orthorhombic Mg2AuZn [Cmcm] was studied in DFT-r2SCAN (remark: metallic, and in good metals electrons carry most of the heat), where its K/μ equals 2.10, its speed of longitudinal sound waves equals 4.09 km/s, its transverse speed of sound equals 2.20 km/s, its mean acoustic wave velocity equals 2.46 km/s, its θ_Debye equals 280 K and its minimum lattice thermal conductivity equals 0.69 W m⁻¹ K⁻¹.